| crystal | system | theory | remark | quadrupole coupling C_Q of ⁶⁷Zn [MHz] |
|---|---|---|---|---|
| melt-quenched amorphous InGaZnO4 (quench rate 270 K/ps) | Zn atom (bonded to 4 O; 3.74 Å from the defect) at an O vacancy (charge 0; the missing O was bonded to 1 In and 2 Zn; nearest metals Zn at 1.4 Å, In at 1.7 Å, Zn at 1.8 Å, In at 3.2 Å and Zn at 3.5 Å) | HSE06 on r2SCAN geometries | such values missed their lab check; a learned potential made the glass; the structure isn't a minimum in HSE06 | 22.3 |